First-principles data

- copper hafnium sulfide Cu4HfS4 in I-42m, No. 121: HSE06 computed minimum direct energy gap 2.95 eV, computed energy gap including spin-orbit interaction 2.86 eV, computed lowest direct bandgap including spin-orbit interaction 2.89 eV